Relaxed structures from a DFT study of these cases:
- N on Si's site with added H near the interface of HfO2 on Si(001)
- N on Si's site near the interface of HfO2 on Si(001)

They can include metastable forms and reference structures, such as a clean host or a free molecule. Learned potentials proposed many of the starting structures, and made any amorphous part.

A periodic cell (H5Hf39NO90Si103), relaxed in r2SCAN:
238
Lattice="10.8885 0 0 0 10.8885 0 -0.3885 -0.5417 31.6355" pbc="T T T"
O 1.301 9.386 0.172
O 1.146 4.182 0.292
Si 7.599 8.413 0.4
Si 0.132 10.519 0.405
Si 5.328 10.743 0.444
Si 2.368 3.116 0.555
Si 5.791 4.999 0.723
Si 10.83 5.234 0.663
Si 2.37 8.274 0.724
Si 7.416 3.213 0.756
Si 1.198 1.367 1.682
Si 9.291 9.516 1.689
Si 6.499 1.375 1.863
Si 3.943 4.136 1.947
Si 6.628 6.829 1.897
Si 3.889 9.57 1.926
Si 9.255 4.082 1.96
Si 1.114 6.784 1.982
Si 7.981 0.013 3.116
Si 2.513 0.115 3.205
Si 10.701 2.654 3.164
Si 10.59 8.194 3.194
Si 5.183 2.693 3.315
Si 2.559 5.474 3.293
Si 7.954 5.511 3.323
Si 5.233 8.154 3.252
Si 9.319 1.347 4.541
Si 6.627 9.55 4.53
Si 1.119 9.591 4.489
Si 1.163 4.065 4.568
Si 9.322 6.843 4.628
Si 3.839 1.404 4.705
Si 6.543 4.097 4.652
Si 3.861 6.84 4.662
Si 5.256 -0.021 5.938
Si 10.662 -0.001 5.916
Si 7.986 2.724 5.928
Si 10.711 5.48 5.901
Si 2.441 8.232 5.884
Si 7.952 8.203 5.941
Si 2.497 2.804 6.073
Si 5.157 5.445 6.074
Si 1.129 6.872 7.236
Si 1.161 1.321 7.29
Si 6.616 1.355 7.288
Si 9.399 4.078 7.258
Si 6.64 6.795 7.292
Si 3.885 9.474 7.262
Si 9.306 9.55 7.304
Si 3.828 4.122 7.607
H 2.23 5.745 8.377
Si 2.556 -0.043 8.619
Si -0.07 2.775 8.637
Si 8.031 5.419 8.613
Si 5.172 8.023 8.63
Si 10.673 8.167 8.602
Si 7.962 -0.003 8.671
Si 5.287 2.673 8.721
N 2.874 5.076 9.009
Si 3.926 1.253 10.024
Si 9.433 1.362 9.994
Si 6.723 4.04 9.991
Si 1.477 4.085 9.967
Si 3.875 6.476 9.96
Si 9.405 6.745 9.988
Si 6.583 9.412 9.999
Si 1.22 9.45 9.956
Si -0.096 -0.043 11.314
Si 8.079 2.707 11.348
Si -0.029 5.4 11.302
Si 2.567 8.008 11.261
Si 7.977 8.047 11.334
Si 5.264 -0.106 11.38
Si 2.622 2.627 11.406
Si 5.341 5.314 11.382
Si 6.617 1.383 12.614
Si 9.373 9.469 12.559
Si 9.47 4.032 12.723
Si 1.268 6.74 12.727
Si 3.904 9.372 12.716
Si 1.222 1.284 12.771
Si 3.989 3.974 12.756
Si 6.654 6.694 12.779
Si 8.017 0.006 13.801
Si 10.708 8.125 13.937
Si 2.577 -0.105 14.135
Si 5.322 2.639 14.145
Si 8.062 5.331 14.147
Si 2.678 5.374 14.088
Si 5.248 8.033 14.123
Si -0.082 2.692 14.151
Si 6.703 9.553 15.137
Si 9.273 1.289 15.283
Si 9.495 6.737 15.389
Si 1.145 9.386 15.41
Si 3.986 1.238 15.539
Si 1.343 4.055 15.509
Si 6.657 3.992 15.583
Si 3.953 6.684 15.629
Si 8.137 8.308 16.422
Si 10.355 10.572 16.546
Si 2.011 7.586 16.642
Si 5.579 -0.055 16.739
Si 0.361 5.834 16.702
Si 7.72 2.256 16.775
Si 2.943 2.913 16.87
Si 5.182 5.165 17.084
O 9.203 9.456 17.184
O 6.664 1.074 17.304
O 7.009 7.617 17.325
O 4.08 3.962 17.526
O 10.609 0.402 18.008
H 8.417 2.789 17.972
H 2.189 8.024 18.044
O 5.031 9.86 17.961
O -0.005 5.398 18.214
O 2.372 2.293 18.271
O 5.75 5.723 18.519
Hf 5.987 7.98 19.02
Hf 9.24 10.218 19.296
O 7.722 8.975 19.397
Hf 1.01 1.384 19.454
O 1.685 10.28 19.538
O 3.92 7.872 19.571
Hf 3.69 9.985 19.704
O 10.588 2.826 19.773
O 8.593 6.14 19.845
O 8.097 0.885 19.873
O 4.348 1.046 19.924
O 5.988 3.001 20.033
Hf 10.128 4.847 19.962
Hf 3.956 3.153 20.211
O 10.119 8.735 20.302
Hf 6.841 4.941 20.441
O 2.491 4.544 20.476
O 5.496 9.71 20.625
O 8.518 3.765 20.652
O 6.526 7.111 20.731
O 10.497 0.367 20.772
Hf 6.263 0.872 20.774
O 4.824 5.049 21.05
O 2.099 1.957 21.063
Hf 3.347 6.608 21.134
Hf 8.387 7.842 21.166
Hf 9.221 1.998 21.376
O 0.356 5.275 21.538
Hf 0.868 9.575 21.477
O 1.531 7.641 21.576
O 2.963 10.061 21.633
O 7.626 9.905 21.883
O 7.321 1.93 22.18
O 4.055 2.874 22.242
Hf 1.671 3.806 22.28
O 4.433 7.658 22.326
O 9.147 6.353 22.417
O 6.911 4.944 22.491
O 5.248 0.465 22.644
O -0.214 2.821 22.55
Hf 3.202 0.862 22.746
Hf 5.701 9.113 22.757
O 3.041 5.429 22.931
O 10.196 8.741 22.852
Hf 0.17 6.766 22.999
Hf 5.028 4.529 23.223
O 7.421 7.966 23.236
O 1.086 -0.239 23.256
O 9.236 0.769 23.396
O 2.047 2.262 23.681
Hf 8.628 9.758 23.714
Hf 7.844 6.014 24.017
Hf 0.217 1.483 24.091
Hf 6.792 1.49 24.093
O 0.868 5.043 24.06
O 1.646 7.733 24.345
O 6.005 3.253 24.397
O 6.683 10.357 24.433
O 3.308 -0.251 24.495
O 5.735 5.997 24.513
O 9.942 6.663 24.84
O 4.973 8.596 24.755
Hf 2.624 5.992 24.951
O 3.675 4.241 25.096
O 8.55 4.428 25.216
Hf 1.663 9.579 25.272
O 0.252 2.867 25.542
O 5.131 1.344 25.592
O 8.872 9.625 25.706
O 0.734 0.407 25.797
O 8 1.52 25.766
Hf 10.521 4.811 25.772
O 7.658 7.057 25.838
Hf 4.788 10.281 25.899
Hf 5.681 7.261 26.098
Hf 4.38 2.995 26.42
O 1.416 5.666 26.55
O 3.664 6.843 26.486
Hf 9.418 7.781 26.574
O 0.359 8.712 26.735
Hf 7.8 3.295 26.849
O 3.057 9.498 26.793
O 5.938 4.191 26.9
O 6.233 9.206 27.053
Hf 8.014 -0.129 27.312
Hf 0.481 1.837 27.365
O 2.508 2.702 27.35
O 9.776 3.394 27.361
O 9.896 6.001 27.514
O 4.499 0.335 27.944
O 9.823 0.505 27.864
O 7.098 1.706 28.019
Hf 2.337 6.687 28.119
O 6.122 6.74 28.114
O 8.906 8.908 28.219
O 1.435 0.235 28.557
O 7.825 4.332 28.745
O 3.677 5.302 28.671
Hf -0.07 9.734 28.704
O 4.732 2.958 28.775
Hf 3.122 9.948 28.817
Hf 5.857 4.896 28.885
Hf 10.09 4.639 29.028
O 1.639 8.48 29.011
O 0.53 2.992 29.096
O 6.936 -0.438 29.196
Hf 2.504 3.641 29.162
O 1.203 5.388 29.189
O 4.37 8.448 29.241
Hf 6.351 8.489 29.181
Hf 5.641 1.174 29.285
O 7.455 7.38 30.512
O 10.198 10.279 30.518
O 4.406 -0.014 30.65
O 2.757 2.478 30.765
O 5.337 4.873 30.796
H 7.238 2.318 30.913
O 9.748 5.149 30.916
H 2.666 7.064 31.217
O 6.051 9.049 31.599

A periodic cell (H5Hf39NO90Si103), relaxed in r2SCAN:
238
Lattice="10.8885 0 0 0 10.8885 0 -0.3885 -0.5417 31.6355" pbc="T T T"
O 1.4 9.401 0.171
O 1.236 4.185 0.283
Si 7.686 8.419 0.398
Si 0.207 10.506 0.412
Si 5.419 10.759 0.46
Si 2.442 3.102 0.556
Si 5.89 5.007 0.74
Si 0.017 5.219 0.655
Si 2.458 8.276 0.719
Si 7.501 3.211 0.762
Si 1.272 1.348 1.698
Si 9.377 9.503 1.714
Si 6.589 1.375 1.878
Si 4.024 4.142 1.928
Si 6.769 6.827 1.924
Si 3.982 9.571 1.922
Si 9.354 4.06 1.953
Si 1.189 6.785 1.964
Si 8.067 0.012 3.13
Si 2.601 0.093 3.225
Si 10.762 2.626 3.17
Si 5.344 8.169 3.236
Si 10.685 8.18 3.218
Si 5.262 2.706 3.301
Si 2.631 5.477 3.272
Si 8.136 5.513 3.343
Si 1.233 4.045 4.534
Si 1.194 9.573 4.53
Si 6.719 9.554 4.548
Si 9.393 1.324 4.574
Si 6.693 4.088 4.585
Si 3.968 6.846 4.611
Si 3.914 1.422 4.698
Si 9.491 6.835 4.723
Si 5.33 0.01 5.927
Si 8.047 2.716 5.936
Si 5.329 5.444 5.94
Si 2.563 8.215 5.906
Si 10.744 -0.009 5.954
Si 2.531 2.807 6.046
Si -0.016 5.392 6.014
Si 8.049 8.197 5.958
Si 1.176 1.375 7.329
Si 6.633 1.395 7.309
Si 9.424 4.05 7.308
Si 6.683 6.828 7.29
Si 3.955 9.542 7.271
Si 9.425 9.491 7.337
Si 3.843 4.289 7.403
Si 1.434 6.714 7.382
H 3.725 6.591 7.492
N 3.128 5.999 8.092
Si 2.573 -0.005 8.619
Si 8.042 5.438 8.613
Si 8.009 -0.014 8.676
Si 10.757 2.734 8.729
Si 5.215 2.775 8.69
Si -0.082 8.063 8.691
Si 5.299 8.172 8.652
Si 3.835 6.682 9.801
Si 3.873 1.344 10.029
Si 9.372 1.355 10.015
Si 1.298 4.135 9.963
Si 6.682 4.085 9.974
Si 9.389 6.729 10.042
Si 1.223 9.517 9.986
Si 6.628 9.507 10.028
Si 10.743 -0.022 11.339
Si 8.011 2.728 11.349
Si 5.205 5.354 11.269
Si 2.525 8.05 11.265
Si 7.948 8.069 11.346
Si 5.219 -0.044 11.368
Si 2.473 2.676 11.376
Si 10.743 5.329 11.378
Si 6.569 1.409 12.626
Si 9.344 9.473 12.582
Si 3.903 3.993 12.695
Si 1.213 6.728 12.698
Si 6.551 6.704 12.726
Si 3.869 9.408 12.713
Si 1.181 1.297 12.789
Si 9.357 4.038 12.784
Si 7.975 0.023 13.804
Si 10.681 8.121 13.94
Si 2.526 -0.095 14.145
Si 5.249 2.678 14.117
Si 2.633 5.389 14.071
Si 5.197 8.053 14.114
Si -0.144 2.695 14.161
Si 7.942 5.344 14.151
Si 6.662 9.563 15.132
Si 9.225 1.296 15.3
Si 9.431 6.738 15.367
Si 1.107 9.387 15.419
Si 3.94 1.259 15.529
Si 1.297 4.064 15.494
Si 6.573 4.002 15.59
Si 3.898 6.693 15.623
Si 8.098 8.317 16.415
Si 10.314 10.574 16.547
Si 1.953 7.58 16.646
Si 5.534 -0.042 16.73
Si 0.301 5.831 16.685
Si 7.661 2.27 16.773
Si 2.893 2.927 16.867
Si 5.122 5.175 17.091
O 9.164 9.457 17.188
O 6.615 1.082 17.311
O 6.97 7.626 17.322
O 4.015 3.979 17.554
O 10.574 0.399 18.013
H 8.354 2.813 17.968
O 4.987 9.869 17.953
H 2.132 7.995 18.057
O -0.057 5.388 18.198
O 2.327 2.29 18.264
O 5.708 5.733 18.521
Hf 5.955 7.984 19.016
Hf 9.209 10.214 19.296
Hf 0.977 1.379 19.45
O 7.693 8.971 19.398
O 1.655 10.277 19.538
O 3.889 7.877 19.57
Hf 3.661 9.988 19.695
O 10.56 2.824 19.779
O 8.561 6.14 19.844
O 8.068 0.884 19.872
O 4.314 1.05 19.921
O 5.957 3.002 20.024
Hf 10.097 4.845 19.954
Hf 3.924 3.157 20.193
O 10.092 8.731 20.302
Hf 6.81 4.945 20.431
O 2.463 4.548 20.472
O 8.487 3.765 20.642
O 5.469 9.716 20.618
O 6.495 7.115 20.73
O 10.468 0.364 20.777
Hf 6.232 0.884 20.764
O 4.798 5.049 21.045
O 2.071 1.961 21.057
Hf 3.323 6.609 21.128
Hf 8.359 7.837 21.161
Hf 9.195 1.999 21.37
O 0.327 5.271 21.533
Hf 0.842 9.572 21.473
O 1.506 7.638 21.574
O 2.935 10.065 21.63
O 7.603 9.897 21.883
O 7.296 1.935 22.172
O 4.034 2.873 22.231
Hf 1.645 3.803 22.272
O 4.404 7.662 22.324
O 9.124 6.35 22.416
O 6.887 4.945 22.483
O 5.231 0.466 22.639
O -0.24 2.817 22.553
Hf 3.186 0.865 22.736
Hf 5.68 9.111 22.746
O 3.022 5.426 22.926
O 10.174 8.736 22.851
Hf 0.147 6.761 22.993
Hf 5.006 4.523 23.214
O 7.397 7.961 23.238
O 1.062 -0.252 23.264
O 9.206 0.766 23.396
O 2.024 2.255 23.673
Hf 8.608 9.751 23.709
Hf 7.821 6.009 24.012
Hf 0.196 1.476 24.087
Hf 6.782 1.491 24.086
O 0.851 5.04 24.053
O 1.631 7.727 24.343
O 5.992 3.253 24.394
O 6.659 10.358 24.435
O 3.298 -0.252 24.49
O 5.713 5.992 24.511
O 9.927 6.659 24.837
O 4.959 8.587 24.753
Hf 2.611 5.988 24.941
O 3.657 4.232 25.087
O 8.538 4.421 25.206
Hf 1.655 9.578 25.257
O 0.243 2.859 25.54
O 5.124 1.346 25.587
O 8.86 9.619 25.7
O 0.726 0.401 25.796
O 7.993 1.52 25.76
Hf 10.506 4.803 25.763
O 7.642 7.044 25.841
Hf 4.794 10.28 25.884
Hf 5.666 7.255 26.099
Hf 4.376 2.997 26.412
O 1.403 5.648 26.539
O 3.652 6.821 26.492
Hf 9.405 7.775 26.567
O 0.349 8.708 26.732
Hf 7.789 3.297 26.843
O 3.062 9.482 26.781
O 5.929 4.199 26.895
O 6.231 9.207 27.047
Hf 8.01 -0.121 27.302
Hf 0.478 1.83 27.361
O 2.505 2.7 27.352
O 9.767 3.384 27.356
O 9.889 5.994 27.509
O 4.493 0.339 27.938
O 9.822 0.495 27.868
O 7.099 1.715 28.013
Hf 2.309 6.657 28.108
O 6.109 6.747 28.124
O 8.895 8.9 28.217
O 1.436 0.22 28.551
O 7.822 4.339 28.74
O 3.664 5.302 28.705
Hf -0.07 9.723 28.693
O 4.733 2.967 28.778
Hf 3.126 9.925 28.782
Hf 5.849 4.9 28.887
Hf 10.073 4.626 29.022
O 1.651 8.455 28.992
O 0.521 2.975 29.098
O 6.952 -0.425 29.181
Hf 2.496 3.624 29.166
O 1.185 5.367 29.183
Hf 6.398 8.496 29.181
Hf 5.634 1.175 29.276
O 4.423 8.506 29.293
O 7.528 7.397 30.506
O 10.236 10.24 30.53
O 4.495 0.035 30.695
O 2.791 2.438 30.748
O 5.416 4.9 30.818
H 7.329 2.322 30.923
O 9.784 5.12 30.924
H 2.748 7.066 31.208
O 6.138 9.058 31.62

A periodic cell (H5Hf39NO90Si103), relaxed in r2SCAN:
238
Lattice="10.8885 0 0 0 10.8885 0 -0.3885 -0.5417 31.6355" pbc="T T T"
O 1.299 9.397 0.171
O 1.139 4.193 0.296
Si 7.595 8.422 0.4
Si 0.129 10.529 0.401
Si 5.326 10.754 0.446
Si 2.363 3.128 0.558
Si 5.789 5.005 0.722
Si 10.822 5.245 0.662
Si 2.369 8.288 0.727
Si 7.414 3.219 0.76
Si 1.194 1.379 1.677
Si 9.285 9.529 1.685
Si 6.494 1.385 1.869
Si 3.941 4.144 1.949
Si 6.625 6.836 1.896
Si 3.886 9.586 1.93
Si 9.249 4.095 1.966
Si 1.11 6.795 1.977
Si 7.978 0.022 3.117
Si 2.516 0.144 3.205
Si 10.697 2.663 3.161
Si 5.231 8.161 3.248
Si 10.584 8.206 3.185
Si 5.18 2.703 3.324
Si 2.554 5.486 3.289
Si 7.938 5.515 3.331
Si 9.312 1.362 4.54
Si 1.102 9.628 4.465
Si 6.621 9.558 4.529
Si 1.171 4.065 4.564
Si 9.306 6.862 4.619
Si 3.837 1.425 4.724
Si 6.525 4.108 4.675
Si 3.861 6.844 4.659
Si 2.463 8.296 5.83
Si 5.258 -0.014 5.942
Si 10.657 0.019 5.916
Si 7.982 2.731 5.934
Si 10.678 5.458 5.87
Si 7.939 8.211 5.944
Si 2.501 2.833 6.1
Si 5.128 5.448 6.104
Si 1.035 6.986 7.119
Si 1.161 1.333 7.292
Si 6.628 1.348 7.295
Si 9.397 4.076 7.274
Si 6.631 6.799 7.295
Si 3.889 9.483 7.273
Si 9.292 9.569 7.294
Si 3.794 4.157 7.694
H 1.958 6.23 7.984
Si 2.558 -0.031 8.621
Si 8.022 5.421 8.615
Si 5.146 7.995 8.641
Si 10.639 8.206 8.624
Si 7.964 -0.004 8.686
Si 5.296 2.665 8.71
Si -0.043 2.797 8.65
N 2.998 4.948 9.138
Si 1.563 4.12 9.941
Si 3.838 6.384 9.934
Si 3.931 1.258 10.03
Si 9.45 1.369 9.997
Si 6.721 4.036 9.998
Si 9.405 6.735 9.991
Si 6.575 9.396 10
Si 1.234 9.453 9.961
Si 2.575 7.978 11.243
Si -0.088 -0.045 11.321
Si 8.087 2.706 11.349
Si -0.001 5.394 11.284
Si 7.979 8.041 11.339
Si 5.265 -0.112 11.381
Si 2.612 2.618 11.418
Si 5.353 5.324 11.394
Si 6.623 1.379 12.612
Si 9.378 9.465 12.56
Si 9.491 4.028 12.714
Si 1.271 6.738 12.727
Si 3.911 9.352 12.706
Si 1.233 1.269 12.785
Si 3.995 3.969 12.752
Si 6.672 6.684 12.792
Si 8.021 0.002 13.801
Si 10.713 8.121 13.939
Si 2.588 -0.125 14.136
Si 5.327 2.635 14.143
Si 8.082 5.322 14.148
Si 2.684 5.369 14.086
Si 5.258 8.024 14.124
Si -0.072 2.684 14.152
Si 6.709 9.549 15.137
Si 9.28 1.285 15.282
Si 9.506 6.731 15.393
Si 1.153 9.377 15.414
Si 3.994 1.229 15.537
Si 1.352 4.05 15.509
Si 6.667 3.984 15.579
Si 3.96 6.677 15.628
Si 8.145 8.303 16.421
Si 10.363 10.568 16.545
Si 2.019 7.578 16.645
Si 5.587 -0.059 16.74
Si 0.372 5.829 16.704
Si 7.726 2.251 16.776
Si 2.951 2.906 16.868
Si 5.191 5.159 17.081
O 9.21 9.453 17.184
O 6.671 1.068 17.308
O 7.016 7.614 17.326
O 4.09 3.953 17.526
O 10.613 0.4 18.007
H 8.425 2.784 17.971
H 2.195 8.021 18.047
O 5.037 9.856 17.962
O 0.002 5.394 18.216
O 2.38 2.291 18.273
O 5.757 5.718 18.517
Hf 5.99 7.978 19.016
Hf 9.243 10.216 19.292
O 7.724 8.975 19.397
Hf 1.012 1.382 19.451
O 1.688 10.278 19.538
O 3.923 7.869 19.57
Hf 3.693 9.982 19.703
O 10.592 2.825 19.773
O 8.597 6.14 19.845
O 8.1 0.883 19.872
O 4.35 1.043 19.924
O 5.989 2.998 20.031
Hf 10.131 4.846 19.961
Hf 3.958 3.15 20.205
O 10.121 8.734 20.301
Hf 6.842 4.94 20.436
O 2.493 4.541 20.474
O 8.52 3.764 20.647
O 5.496 9.707 20.626
O 6.529 7.11 20.728
O 10.5 0.366 20.771
Hf 6.266 0.869 20.772
O 4.826 5.047 21.046
O 2.101 1.954 21.062
Hf 3.349 6.605 21.131
Hf 8.389 7.84 21.162
Hf 9.223 1.997 21.372
O 0.358 5.274 21.538
Hf 0.87 9.574 21.474
O 1.532 7.64 21.575
O 2.965 10.06 21.633
O 7.624 9.908 21.884
O 7.324 1.929 22.175
O 4.057 2.873 22.238
Hf 1.673 3.804 22.276
O 4.435 7.654 22.324
O 9.149 6.352 22.415
O -0.212 2.819 22.549
O 6.912 4.946 22.487
O 5.251 0.466 22.643
Hf 3.205 0.863 22.742
Hf 5.701 9.112 22.754
O 3.043 5.426 22.929
O 10.195 8.74 22.85
Hf 0.17 6.765 22.997
Hf 5.031 4.527 23.218
O 7.421 7.966 23.233
O 1.086 -0.243 23.256
O 9.236 0.768 23.396
O 2.049 2.26 23.68
Hf 8.628 9.757 23.712
Hf 7.844 6.014 24.014
Hf 0.219 1.481 24.088
Hf 6.792 1.49 24.087
O 0.868 5.042 24.058
O 1.647 7.73 24.343
O 6.016 3.255 24.391
O 6.68 10.357 24.436
O 3.309 -0.253 24.492
O 5.734 5.995 24.51
O 9.942 6.663 24.838
O 4.971 8.594 24.753
Hf 2.624 5.989 24.947
O 3.676 4.237 25.094
O 8.55 4.429 25.212
Hf 1.664 9.579 25.267
O 0.251 2.865 25.54
O 5.127 1.348 25.585
O 8.873 9.625 25.703
O 0.736 0.406 25.797
O 7.999 1.519 25.764
Hf 10.519 4.81 25.769
O 7.657 7.056 25.837
Hf 4.792 10.282 25.892
Hf 5.679 7.259 26.094
Hf 4.374 2.991 26.422
O 1.415 5.663 26.547
O 3.662 6.841 26.485
Hf 9.417 7.781 26.57
O 0.36 8.711 26.734
Hf 7.795 3.296 26.842
O 3.06 9.497 26.789
O 5.933 4.189 26.898
O 6.233 9.206 27.05
Hf 8.013 -0.127 27.307
Hf 0.478 1.837 27.363
O 2.503 2.702 27.351
O 9.772 3.393 27.357
O 9.895 6.001 27.511
O 4.498 0.338 27.938
O 9.822 0.505 27.861
O 7.096 1.708 28.016
Hf 2.33 6.686 28.114
O 6.118 6.741 28.112
O 8.905 8.907 28.216
O 1.434 0.236 28.555
O 7.822 4.335 28.741
O 3.671 5.305 28.672
Hf -0.071 9.734 28.701
O 4.728 2.96 28.776
Hf 3.121 9.948 28.808
Hf 5.853 4.897 28.882
Hf 10.082 4.639 29.025
O 1.64 8.479 29.008
O 0.524 2.993 29.095
O 6.936 -0.436 29.193
Hf 2.498 3.644 29.161
O 1.197 5.389 29.187
O 4.375 8.458 29.247
Hf 6.352 8.491 29.175
Hf 5.64 1.176 29.281
O 7.452 7.388 30.513
O 10.195 10.285 30.514
O 4.408 -0.001 30.652
O 2.751 2.489 30.768
O 5.337 4.878 30.795
H 7.24 2.321 30.918
O 9.74 5.152 30.913
H 2.673 7.08 31.223
O 6.048 9.058 31.607

A periodic cell (H5Hf39NO90Si103, charge +1, net moment 1 μB), relaxed in r2SCAN:
238
Lattice="10.8885 0 0 0 10.8885 0 -0.3885 -0.5417 31.6355" pbc="T T T"
O 6.475 9.609 0.001
O 1.327 9.389 0.177
O 1.149 4.17 0.313
Si 7.62 8.421 0.401
Si 0.148 10.512 0.398
Si 5.359 10.76 0.452
Si 2.38 3.112 0.554
Si 5.816 4.995 0.721
Si 10.835 5.229 0.659
Si 2.396 8.274 0.716
Si 7.44 3.21 0.76
Si 1.212 1.358 1.68
Si 9.313 9.514 1.695
Si 6.523 1.38 1.878
Si 3.962 4.134 1.939
Si 6.656 6.829 1.899
Si 3.913 9.573 1.92
Si 9.269 4.08 1.969
Si 1.131 6.783 1.965
Si 8.003 0.011 3.12
Si 2.534 0.111 3.201
Si 10.711 2.642 3.157
Si 5.256 8.156 3.243
Si 10.614 8.188 3.189
Si 5.198 2.697 3.315
Si 2.572 5.474 3.275
Si 7.971 5.504 3.332
Si 9.333 1.345 4.546
Si 1.188 4.048 4.543
Si 1.126 9.596 4.485
Si 6.644 9.55 4.53
Si 3.885 6.831 4.64
Si 9.337 6.856 4.63
Si 3.855 1.404 4.701
Si 6.554 4.096 4.656
Si 5.273 -0.017 5.934
Si 10.676 0 5.92
Si 7.99 2.716 5.928
Si 10.7 5.414 5.879
Si 7.963 8.204 5.948
Si 2.505 8.257 5.862
Si 2.501 2.796 6.063
Si 5.173 5.455 6.067
Si 0.999 6.993 7.095
Si 1.167 1.326 7.293
Si 6.618 1.359 7.292
Si 9.383 4.065 7.276
Si 6.645 6.802 7.296
Si 3.904 9.497 7.278
Si 9.308 9.561 7.302
Si 3.829 4.132 7.579
H 2.223 5.739 8.382
Si 2.56 -0.028 8.624
Si -0.078 2.767 8.639
Si 8.025 5.425 8.617
Si 5.186 8.039 8.633
Si 7.964 0.003 8.684
Si 5.284 2.683 8.723
Si 10.66 8.187 8.654
N 2.836 5.122 8.979
Si 3.925 1.266 10.031
Si 9.428 1.366 10.008
Si 6.718 4.049 9.997
Si 1.445 4.09 9.976
Si 3.876 6.511 9.968
Si 9.389 6.738 10.007
Si 6.586 9.424 10.014
Si 1.234 9.473 9.973
Si -0.1 -0.034 11.327
Si -0.043 5.409 11.325
Si 2.563 8.025 11.283
Si 7.971 8.057 11.35
Si 5.261 -0.093 11.389
Si 2.619 2.64 11.411
Si 8.072 2.715 11.356
Si 5.335 5.323 11.385
Si 6.615 1.392 12.622
Si 9.372 9.475 12.572
Si 9.457 4.036 12.737
Si 1.264 6.747 12.739
Si 3.906 9.388 12.73
Si 1.216 1.297 12.779
Si 3.983 3.987 12.761
Si 6.646 6.704 12.789
Si 8.013 0.015 13.809
Si 10.703 8.131 13.949
Si 2.573 -0.093 14.143
Si 5.318 2.648 14.149
Si 2.674 5.383 14.097
Si 5.243 8.043 14.134
Si -0.089 2.699 14.16
Si 8.051 5.338 14.157
Si 6.7 9.562 15.142
Si 9.267 1.297 15.291
Si 9.487 6.743 15.397
Si 1.141 9.394 15.416
Si 3.983 1.248 15.541
Si 1.337 4.063 15.512
Si 6.649 3.998 15.59
Si 3.947 6.693 15.636
Si 8.128 8.314 16.43
Si 2.004 7.594 16.648
Si 10.349 10.577 16.552
Si 5.572 -0.048 16.744
Si 0.356 5.84 16.707
Si 7.713 2.264 16.785
Si 2.934 2.918 16.872
Si 5.174 5.172 17.09
O 9.199 9.459 17.181
O 6.657 1.081 17.303
O 6.992 7.622 17.32
O 4.069 3.97 17.517
O 10.602 0.406 18.009
H 8.412 2.797 17.979
H 2.185 8.031 18.049
O 5.018 9.866 17.954
O -0.008 5.396 18.213
O 2.363 2.287 18.262
O 5.743 5.727 18.52
Hf 5.981 7.981 19.031
Hf 9.238 10.217 19.3
O 7.722 8.971 19.392
Hf 1.007 1.384 19.459
O 1.678 10.276 19.534
O 3.914 7.869 19.567
Hf 3.682 9.983 19.704
O 10.584 2.824 19.773
O 8.587 6.136 19.838
O 8.093 0.884 19.87
O 4.346 1.041 19.924
O 5.987 2.999 20.023
Hf 10.122 4.844 19.964
Hf 3.959 3.149 20.222
O 10.119 8.729 20.296
Hf 6.838 4.937 20.444
O 2.49 4.537 20.477
O 5.494 9.7 20.615
O 8.516 3.763 20.656
O 6.524 7.109 20.735
O 10.493 0.364 20.773
Hf 6.26 0.863 20.772
O 2.099 1.954 21.064
O 4.822 5.043 21.052
Hf 3.341 6.6 21.132
Hf 8.389 7.838 21.164
Hf 9.215 1.994 21.378
O 0.353 5.27 21.536
Hf 0.863 9.567 21.474
O 1.526 7.635 21.575
O 2.956 10.057 21.631
O 7.623 9.9 21.878
O 7.312 1.926 22.176
O 4.064 2.861 22.246
Hf 1.664 3.8 22.279
O 4.426 7.653 22.322
O 9.142 6.343 22.41
O 6.908 4.935 22.492
O 5.247 0.45 22.641
O -0.217 2.814 22.551
Hf 3.202 0.854 22.746
O 10.186 8.732 22.842
Hf 5.699 9.101 22.751
O 3.039 5.421 22.929
Hf 0.163 6.76 22.996
Hf 5.026 4.52 23.225
O 7.42 7.962 23.235
O 1.079 -0.254 23.26
O 9.229 0.765 23.39
O 2.043 2.252 23.678
Hf 8.624 9.753 23.711
Hf 7.839 6.01 24.012
Hf 0.213 1.473 24.088
Hf 6.787 1.486 24.088
O 0.863 5.035 24.055
O 1.638 7.723 24.344
O 6.012 3.252 24.409
O 6.68 10.352 24.437
O 3.303 -0.263 24.493
O 5.728 5.992 24.509
O 4.971 8.587 24.75
O 9.935 6.656 24.835
Hf 2.619 5.983 24.944
O 3.669 4.231 25.088
O 8.546 4.422 25.207
Hf 1.66 9.572 25.264
O 0.248 2.856 25.54
O 5.123 1.338 25.577
O 8.877 9.617 25.701
O 0.731 0.396 25.798
O 8 1.514 25.759
Hf 10.513 4.8 25.763
O 7.65 7.045 25.84
Hf 4.794 10.274 25.887
Hf 5.672 7.251 26.094
Hf 4.375 2.987 26.411
O 1.408 5.647 26.541
O 3.655 6.829 26.487
Hf 9.41 7.771 26.568
O 0.358 8.699 26.742
Hf 7.788 3.294 26.834
O 3.063 9.48 26.786
O 5.925 4.192 26.898
O 6.236 9.203 27.046
Hf 8.013 -0.127 27.299
O 2.503 2.696 27.346
Hf 0.476 1.828 27.362
O 9.765 3.381 27.356
O 9.892 5.99 27.508
O 4.494 0.336 27.933
O 9.822 0.494 27.864
O 7.092 1.709 28.006
Hf 2.309 6.667 28.105
O 6.111 6.74 28.115
O 8.896 8.896 28.216
O 1.433 0.223 28.556
O 7.817 4.332 28.739
O 3.662 5.305 28.685
Hf -0.071 9.722 28.691
O 4.724 2.96 28.778
Hf 3.123 9.932 28.791
Hf 5.847 4.895 28.877
Hf 10.073 4.625 29.019
O 1.649 8.463 29.008
O 0.522 2.981 29.095
O 6.944 -0.43 29.188
Hf 2.497 3.634 29.154
O 1.186 5.374 29.188
Hf 6.383 8.493 29.164
Hf 5.635 1.172 29.27
O 4.412 8.494 29.283
O 7.475 7.39 30.517
O 10.201 10.259 30.517
O 4.445 0.027 30.68
O 2.756 2.475 30.764
O 5.354 4.877 30.802
H 7.287 2.313 30.927
O 9.742 5.129 30.918
H 2.695 7.062 31.213
